The etch step *Y + *OH + HCl(g) → *Y-Cl + H2O(g) (HCl turning OH into H2O; once the site has reacted with 1 HCl) on bare bixbyite Y2O3(111) (1.94 nm² cell) was studied in r²SCAN+rVV10 (remark: so low a frequency is only rough), where its lower bound on the transition state's imaginary frequency equals 114 cm-1.

An Ag atom occupying a Hf lattice site (Ag_Hf) in monoclinic HfO2 [No. 14] (charge -2, spin 1/2, about C1 symmetry, nucleus: O with 2 Hf at 1.97 to 2.07 Å and 1 Ag at 2.07 Å, 2.07 Å from the atom with the most spin) was studied in r²SCAN on HSE06 geometries, where its quadrupole coupling eQVzz/h of ¹⁷O equals -2.91 MHz and its net spin on the atom (in its Voronoi cell) equals 0.111 electrons.

gaseous In(allyl)Me (name: (allyl)(methyl)indium) was studied in G0W0@ωB97X-D3(BJ)//ωB97X-D3(BJ) (remark: not checked against measurements), where its binding energy of occupied level 13 (counted from the highest, with levels of like energy grouped) equals 21.4 eV, its binding energy of occupied level 14 (counted from the highest, with levels of like energy grouped) equals 23.9 eV, its binding energy of occupied level 15 (counted from the highest, with levels of like energy grouped) equals 24.1 eV and its binding energy of occupied level 16 (counted from the highest, with levels of like energy grouped) equals 24.7 eV.

Within r²SCAN+rVV10, the reaction N-H* + Y(MeCp)3 → N-Y(MeCp)2* + MeCpH (first ligand exchange) on β-Si3N4(0001) slab with 6.0 NH2 and 6.0 NH surface sites per nm² (lateral cell size 1.50 nm²) is found to have a length of the new Y-N bond in the product of 2.20 Å.

V_O near the interface of SiO2 on Si0.5Ge0.5(001), Si0.5Ge0.5 lattice-matched in plane to Si (0.9 Å into the Si0.5Ge0.5 from interface 1, total charge 0, reaction: among the atoms of Si-Si + NH3, a step that breaks N-H and forms Si-H) was studied in HISS (remark: one path at one site in one model; not checked against measurements), where its reaction energy (final less initial state) equals -0.58 eV.

An O atom (neighbours In at 2.07 Å (which has 5 O), In at 2.13 Å (6 O), In at 2.14 Å (6 O), In at 2.30 Å (6 O)) in amorphous InGaZnO_x (In/Ga/Zn molar ratio 2/3/1) (undefected host, quenched structure no. 4, broadening width 1 eV, energies corrected to reproduce the experimental peak in ZnO) was studied in r²SCAN with half a core hole (remark: not checked against measurements; a learned potential made the glass), where its peak cross-section of the O K-edge absorption (1st of 4 peaks) equals 1.36 Mb, its peak cross-section of the O K-edge absorption (2nd of 4 peaks) equals 0.84 Mb, its peak cross-section of the O K-edge absorption (3rd of 4 peaks) equals 0.88 Mb and its peak cross-section of the O K-edge absorption (4th of 4 peaks) equals 0.64 Mb.

Within PBEsol ΔSCF on r²SCAN+rVV10 geometries, a C atom (in C4H10O2Si; bonded to 3 H and C; one of 2 alike) of the adsorbed product of the step O-H* + O-Si(OEt)3* → (O)2Si(OEt)2* + EtOH (earlier: Si(OEt)4 binds at O-H and loses OEt as EtOH) on hydroxylated α-Al2O3(0001), with 15.3 bridging OH per nm² (coverage 0.73 per nm²) (remark: not checked against measurements; the product may have lower forms) is found to have a core-level C 1s binding-energy shift (relative to C bonded to 3 H and C in gaseous Si(OEt)4) of -1.03 eV.

Within r²SCAN, an O atom (bonded to 2 In and 2 Zn; 2.96 Å from the defect) at an O vacancy with one H 2.2 Å away (charge -1; as H on metal; the missing O was bonded to 4 Zn; the metals nearest to the vacant site are Zn at 1.6 Å, Zn at 1.6 Å, Zn at 1.9 Å, Zn at 2.3 Å and Zn at 3.4 Å) in amorphous indium zinc oxide with an atomic In:Zn ratio of 1:5 (remark: not checked against measurements; a learned potential made the glass; it may ionize in a larger cell; metals trap two of the electrons, and in HSE06 such forms are almost never as stable as charge +1; without the cell's charged background, about 0.2 eV higher per unit of positive charge; with the core hole its sign may differ) is found to have an initial-state O 1s binding-energy shift (relative to its element's mean in the defect-free film) of 0.09 eV and an initial-state O 1s binding-energy shift (relative to the same atom without the defect) of -0.05 eV.

Within RPBE on rescaled PBEsol geometries, the solute Mo on the (111) surface of Ir [Fm-3m] (unreconstructed, with the B step (close-packed, with a triangular microfacet), on the vicinal (332) surface with terraces 12.5 Å wide, one Mo per 8.1 Å of step, with Mo as an adatom on the terrace, in an hcp hollow) is found to have a magnetic moment of Mo of 0.0 μB.

Within RPBE//rev-vdW-DF2, the splitting of surface-bound CH3OH into surface-bound CH3O and H on the molybdenum (321) surface already carrying 2.4 cyclopentadienyl ligands per square nanometer (lateral cell area: 1.67 nm²) (remark: not checked against measurements; the layer has a lower arrangement that the search missed) is found to have a reaction energy (each species adsorbed separately) of -1.49 eV.

a short-circuited W(110)/ZrO2(001)/W(110) capacitor with a polar Pca2_1 film (8 cation planes thick, bcc W strained to fit the film, abrupt single-domain model, polarization counted from cubic fluorite, with 1/2 N added for each outermost cation at its top interface, polarized toward the top interface, planes counted from the interface that the polarization points away from) was studied in r²SCAN+rVV10 (remark: not checked against measurements), where its density of states at the Fermi level in cation plane 7 equals 0.0045 per eV per cation and its density of states at the Fermi level in cation plane 8 equals 0.077 per eV per cation.

Within r²SCAN, a defect pair of an interstitial H atom and a La atom occupying a Hf lattice site (H_i–La_Hf) in hafnon (HfO4Si) (net charge 0 e) is found to have a Bader charge of O (one atom 3.0 Å from the defect's centre) of -1.48 e, a Bader charge of O (one atom 3.1 Å from the defect's centre) of -1.50 e, a Bader charge of O (one atom 3.2 Å from the defect's centre) of -1.48 e, a Bader charge of O (one atom 3.3 Å from the defect's centre) of -1.50 e, a Bader charge of O (one atom 3.4 Å from the defect's centre) of -1.49 e and a Bader charge of O (one atom 3.6 Å from the defect's centre) of -1.49 e.

Within r²SCAN, an interstitial Cl atom (Cl_i) in NNb [No. 187] (Cl kicks out one N and occupies its site, Cl2 partial pressure of 1 bar, neglecting compound formation) (remark: not checked against measurements; the small cell strains the interstitial, raising its energy) is found to have a log10 of the solubility in Cl atoms per host atom (100 °C) of -114.0, a log10 of the solubility in Cl atoms per host atom (400 °C) of -65.3 and a log10 of the solubility in Cl atoms per host atom (800 °C) of -42.6.

Within HSE06, an O atom (bonded to 2 Ge at 1.76 Å with an angle of 125°; 4.2 Å from the defect's centre; 5.0 Å into the amorphous GeO2 from the interface) at a Ge dangling bond (backed by three O) (charge -1; 3.4 Å into the amorphous GeO2 from the interface) in a stack of GeO2/Ge(001) (remark: one small model of the interface) is found to have an intrinsic-atomic-orbital (IAO) charge of O (ground state) of -0.82 e.

Ta migration by the vacancy mechanism in V2AlC [P63/mmc] (on Al's site, paired with a vacancy of Al) was studied in r²SCAN (remark: not checked against measurements; activation energies built on it missed their lab check), where its migration barrier (within the (001) plane) equals 1.36 eV and its top of the highest hop in which the guest moves (above the lowest guest-vacancy pair) equals 1.36 eV.

Within ωB97M-V/SMD//B3LYP-D4, the first transition state for Si-Ge bond cleavage by F⁻ in the SiGe cluster model SiH2(OH)-Ge(SiH3)3 in water (3 further explicit waters, etchant at 1 mol/L, associative path; at this point: Si-F forms) is found to have a Si-F Wiberg bond order (forming bond) of 0.20.

the monoclinic-phase (P21/c) HfO2 (001) capacitor with shorted O-terminated RuO2(100) top and bottom electrodes (8 cation planes thick, clamped to the polar phase's lattice, twofold axis a along the polar phase's long axis, rutile RuO2 strained to fit the film, single domain) was studied in r²SCAN+rVV10 (remark: not checked against measurements), where its lower principal strain of the electrode to fit the film (positive if tensile) equals -4.4 % and its higher principal strain of the electrode to fit the film (positive if tensile) equals -1.7 %.

Within RPBE//r²SCAN+rVV10, the removal of one surface atom as Rh(g) on H-covered Rh(100) at a coverage of 7.0 H atoms/nm², starting from the clean surface (A = 1.15 nm² per surface cell) (remark: not checked against measurements; an upper bound) is found to have a removal energy (at the easiest site found, with any ligands taken from the surface) of 5.56 eV.

Within r²SCAN+rVV10, tantalum- and lithium-doped TiO2 anatase (3 Ta and 1 Li in place of titanium in 16 formula units) (lowest-energy configuration found, zero stress, space group Pmm2, ideal anatase axes a ≤ b) (remark: not checked against measurements) is found to have a lattice constant a of 3.796 Å, a lattice constant b of 3.823 Å, a lattice constant c of 9.577 Å and a volume per formula unit of 34.74 Å³.

Within transition-state theory on RPBE//r²SCAN+rVV10, the etch step *SnF2 + HCl(g) → *SnF2-Cl + H (on 1 O) (HCl splitting its H-Cl bond) on rutile-type SnO2(110) bearing 4.7 terminal F/nm² and 4.7 bridging F/nm² after fluorination (Sn site with starting neighbours O 2.02, O 2.02, O 2.03, O 2.03, F 2.08, F 2.08 Å, cell area 1.29 nm²) (remark: not checked against measurements; sensitive to the slab's thickness) is found to have a log10 of the rate of crossing the barrier in s⁻¹ (from the gas at 1 Torr, per free site, 25 °C) of -28.8, a log10 of the rate of crossing the barrier in s⁻¹ (from the gas at 1 Torr, per free site, 250 °C) of -15.5 and a log10 of the rate of crossing the barrier in s⁻¹ (from the gas at 1 Torr, per free site, 600 °C) of -8.4.

An Au atom occupying a Ge lattice site (Au_Ge) in rutile GeO2 [No. 136] (charge 0, spin 1/2, about C2h symmetry, nucleus: O with 2 Ge at 1.87 to 1.92 Å and 1 Au at 1.96 Å, 1.96 Å from the atom with the most spin, mean of 2 alike) was studied in HSE06, where its isotropic ¹⁷O hyperfine coupling a equals -9.41 MHz, its axial ¹⁷O hyperfine coupling b (A∥ = a + 2b) equals -2.75 MHz, its quadrupole coupling eQVzz/h of ¹⁷O equals 10.4 MHz, its field-gradient asymmetry η equals 0.46, its net spin on the atom (in its Voronoi cell) equals 0.011 electrons and its net s spin on the atom (in its PAW sphere) equals 0.001 electrons.

F_O in low-density a-InGaZnO4 (4.75 g/cm³) (oxygen site, original nearest neighbors: Ga 1.80 Å, Zn 1.91 Å, Zn 2.10 Å) was studied in HSE06 (relaxed in HSE06) (remark: a learned potential made the glass; not checked against measurements; one site in one model), where its Fermi level, counted upwards from the conduction band minimum, at which the ion takes two electrons and parts into a neutral O vacancy and a distant ion (charge +1) equals 0.08 eV.

Si-terminated hexagonal MoSi2(10-11) with subsurface interstitial F (F coverage 5.6 atoms/nm² (4 per cell), most weakly bound atom at its most stable subsurface site within 2.15 Å of the surface, the rest staying adsorbed) was studied in r²SCAN+rVV10 on rescaled rev-vdW-DF2 geometries (remark: the same calculation in rev-vdW-DF2 missed its lab check on pure metals; metastable, as a structure with a displaced host atom lies lower), where its energy relative to F on the surface equals 4.89 eV.

The reaction ZnEt2 → ZnEt* + Et* (dissociative adsorption) on bare Cu2O(111) (lateral cell size 1.24 nm²) was studied in r²SCAN+rVV10 (remark: the reference surface relaxed to a lower form), where its length of the new Zn-O bond in the product equals 1.93 Å and its length of the new C-Cu bond in the product equals 1.92 Å.